formula & space group & theory & result \\
\hline
trigonal Hf$_{2}$Mn & P$\bar{3}$m1 & r2SCAN & hafnium electric field gradient (V$_{zz}$) -3.29 ×10²¹ V/m²; electric field gradient asymmetry η at the hafnium nucleus 0.00; abs(C$_{Q}$) for Hf 268 MHz; highest-frequency Hf NQR line 57.5 MHz; manganese electric field gradient (V$_{zz}$) 4.09 ×10²¹ V/m²; electric field gradient asymmetry η at the manganese nucleus 0.00 \\
monoclinic C$_{6}$H$_{11}$NO$_{4}$ & C2 & r2SCAN+rVV10 & nitrogen electric field gradient (V$_{zz}$) 2.88 ×10²¹ V/m²; electric field gradient asymmetry η at the nitrogen nucleus 0.63; abs(C$_{Q}$) for N 1.42 MHz; highest-frequency N NQR line 1.29 MHz \\
tetragonal Sc$_{2}$CoInC & P4/mmm & r2SCAN & carbon electric field gradient (V$_{zz}$) -0.37 ×10²¹ V/m²; electric field gradient asymmetry η at the carbon nucleus 0.28 \\
Ca2Ir3Zn & R-3m & r2SCAN & calcium electric field gradient (V$_{zz}$) -0.92 ×10²¹ V/m²; electric field gradient asymmetry η at the calcium nucleus 0.00; abs(C$_{Q}$) for Ca 0.908 MHz; highest-frequency Ca NQR line 0.195 MHz; zinc electric field gradient (V$_{zz}$) -8.14 ×10²¹ V/m²; electric field gradient asymmetry η at the zinc nucleus 0.00 \\
rhombohedral Rb$_{6}$CaCl$_{8}$ & R$\bar{3}$ & r2SCAN+rVV10 & rubidium electric field gradient (V$_{zz}$) 1.79 ×10²¹ V/m²; electric field gradient asymmetry η at the rubidium nucleus 0.70; abs(C$_{Q}$) for Rb 5.78 MHz; highest-frequency Rb NQR line 3.12 MHz; calcium electric field gradient (V$_{zz}$) 0.126 ×10²¹ V/m²; electric field gradient asymmetry η at the calcium nucleus 0.00 \\
monoclinic RbPbYTe$_{3}$ & P2$_{1}$/m & r2SCAN+rVV10 & yttrium electric field gradient (V$_{zz}$) 1.06 ×10²¹ V/m²; electric field gradient asymmetry η at the yttrium nucleus 0.83 \\
Cs2SnI4 & I4/mmm & r2SCAN+rVV10 & cesium electric field gradient (V$_{zz}$) -1.90 ×10²¹ V/m²; electric field gradient asymmetry η at the cesium nucleus 0.00; abs(C$_{Q}$) for Cs 0.157 MHz; highest-frequency Cs NQR line 0.034 MHz; tin electric field gradient (V$_{zz}$) 1.74 ×10²¹ V/m²; electric field gradient asymmetry η at the tin nucleus 0.00 \\
tetragonal Sc$_{2}$Ni$_{6}$C & P4/mmm & r2SCAN & scandium electric field gradient (V$_{zz}$) 0.71 ×10²¹ V/m²; electric field gradient asymmetry η at the scandium nucleus 0.00; abs(C$_{Q}$) for Sc 3.77 MHz; highest-frequency Sc NQR line 0.808 MHz; carbon electric field gradient (V$_{zz}$) 0.56 ×10²¹ V/m²; electric field gradient asymmetry η at the carbon nucleus 0.00 \\